Formula; Space group; System; Functional; Density of states within about 0.4 eV of the Fermi level [states/eV per atom]; Spin polarisation near the Fermi level [%]; Largest spin moment on one atom [μB]
Cu2FeSnSe4; I-42m; neutral C interstitial, 32-atom cell; r2SCAN; 0.211; -5.09; 3.274